When the etch step (*O)3Si(CH3) + HF(g) → (*O)3SiF + CH4(g) (HF replacing CH3) on amorphous SiO2 with 4.1 Si-CH3 per nm² (initial Si site coordination: 3 O at 1.62/1.64/1.67 Å + 1 C at 1.85 Å, A_cell = 1.45 nm²) is calculated with r²SCAN+rVV10 (remark: this method missed its lab check on barriers; may include the release of crowding strain; one patch of a glass that a learned potential made; one site of one small amorphous model), the activation barrier relative to the adsorbed state is 1.76 eV, the transition-state energy relative to the separated reactants is 1.32 eV and the reverse reaction barrier with the products still adsorbed is 3.24 eV. We ran RPBE//r²SCAN+rVV10 on the reaction AsH3(g) → AsH2* + H* (dissociative adsorption) at the two atoms of one dimer (bare Si and bare Si) on clean Si(001)-2×1 with −3.0% in-plane biaxial strain (2.22 nm² surface cell) (remark: r2SCAN+rVV10 missed its lab check on barriers) and found that its activation barrier relative to the adsorbed state is 0.58 eV, its transition-state energy relative to the separated reactants is 0.18 eV and its activation energy of the reverse reaction is 1.95 eV.